First-principles data

near-interface oxygen vacancy in the a-Al2O3/ZnO(11-20) stack, distance into ZnO from interface 1: 0.5 Å, first coordination shell of 1 Al and 3 Zn
functional: HISS
remark: one site in one model; the same calculation in HSE06 missed its lab check
transition level above valence band of ZnO (+2/0): 2.74 eV